DFT results

formula; symmetry; case; theory; result
orthorhombic calcium titanate; -; Mo replacing Ti, Mo doping level: 12.5%; PBEsol+DMFT; "largest lasting moment of a d shell in the paramagnet 1.564 μB; largest instantaneous moment of a d shell 2.036 μB"
TiSi2NbC4; P3m1; neutral missing Nb atom, periodic cell with 32 atoms; PBEsol+DMFT; "largest lasting moment of a d shell in the paramagnet 0.071 μB; largest instantaneous moment of a d shell 1.633 μB"
MnRh3Ga2 (11-20) surface; P-3m1; slab thickness = 6.3 Å; PBEsol+DMFT; "largest lasting moment of a d shell in the paramagnet 4.084 μB; largest instantaneous moment of a d shell 4.168 μB"
TaV4S8; C2/m; -; PBEsol+DMFT; "largest lasting moment of a d shell in the paramagnet 1.567 μB; largest instantaneous moment of a d shell 2.251 μB; mass enhancement of the quasiparticles 3.464"
Fe3CoB2; Fmm2; -; PBEsol+DMFT; "largest lasting moment of a d shell in the paramagnet 1.362 μB; largest instantaneous moment of a d shell 2.125 μB; mass enhancement of the quasiparticles 2.483"
VTe3; P2_1/m; -; PBEsol+DMFT; "largest lasting moment of a d shell in the paramagnet 0.854 μB; largest instantaneous moment of a d shell 2.063 μB; mass enhancement of the quasiparticles 1.951"
LiFeSn2O6; R3; -; PBEsol+DMFT; "largest lasting moment of a d shell in the paramagnet 4.721 μB; largest instantaneous moment of a d shell 4.747 μB"
Mn6Co5Ga (010) surface; Cmmm; slab thickness = 6.0 Å; PBEsol+DMFT; "largest lasting moment of a d shell in the paramagnet 3.687 μB; largest instantaneous moment of a d shell 3.808 μB"
Zr3NbGa2C2; P3m1; neutral missing Ga atom (next to 6 Ga, 3 Nb and 3 Zr), periodic cell with 32 atoms; PBEsol+DMFT; "largest lasting moment of a d shell in the paramagnet 0.080 μB; largest instantaneous moment of a d shell 1.698 μB"
La2Co2GeSi; P4mm; -; PBEsol+DMFT; "largest lasting moment of a d shell in the paramagnet 0.339 μB; largest instantaneous moment of a d shell 1.434 μB"
Nb2CrFe3; P6_3/mmc; Sc replacing Nb, 1 of 12 replaced; PBEsol+DMFT; "largest lasting moment of a d shell in the paramagnet 0.795 μB; largest instantaneous moment of a d shell 2.145 μB"
Y2FeCo3; P63/mmc; -; PBEsol+DMFT; "largest lasting moment of a d shell in the paramagnet 1.385 μB; largest instantaneous moment of a d shell 2.183 μB; mass enhancement of the quasiparticles 2.142"